Calculated properties

monoclinic ZrO2 (space group P21/c), Ta_Zr-V_O pair, charge -3, on the O site with 3 Zr at 2.05 to 2.16 Å | r2SCAN | net Bader charge of one oxygen atom located 2.2 Å from the centre of the defect -1.28 e | net Bader charge of one zirconium atom located 2.2 Å from the centre of the defect 1.93 e | average Bader charge of 2 O atoms 2.3 Å from the defect center -1.33 e | net Bader charge of one zirconium atom located 2.3 Å from the centre of the defect 2.18 e | net Bader charge of one oxygen atom located 2.5 Å from the centre of the defect -1.36 e | net Bader charge of one oxygen atom located 3.0 Å from the centre of the defect -1.32 e
monoclinic HfO2 (space group P21/c), La on Hf's site next to Si on Hf's site, charge -1, atom: O with 1 Si at 1.67 Å, 1 Hf at 2.13 Å and 1 La at 2.38 Å, 1.7 Å from the defect | r2SCAN | net Bader charge on O in the ground state -1.49 e | shift in the QTAIM atomic charge of O from its value in the defect-free crystal -0.20 e
OH-terminated α-cristobalite SiO2(101) bearing 4.9 single Si–OH groups per square nanometer, surface O atom (bonded to H and Si, and to Sr of the adsorbate; 0.1 Å above the adsorbate-free surface's top heavy atom) beside intact adsorbed Sr(C5Me5)2, coverage 0.61 per nm² | r2SCAN on r2SCAN+rVV10 geometries (remark: at best metastable, as a reacted form is lower) | net Bader charge of the oxygen atom in the ground state -1.48 e | q_Bader(O) with the core hole (hole charge included) -0.89 e